hydroxylated monoclinic HfO2(001) surface (7.6 bridging OH/nm²), F atom (bonded to Hf of the surface) of reacted HF (split into F (on Hf) and H (on O)), adsorbed at a surface density of 0.95 × 10¹⁴ per cm² by r2SCAN ΔSCF on r2SCAN+rVV10 geometries (remark: its lab check passed, but had no case like this; other products may be lower) => F 1s core ionization energy (relative to the vacuum level of the surface with no adsorbate, calibrated using one experimental peak) 689.00 eV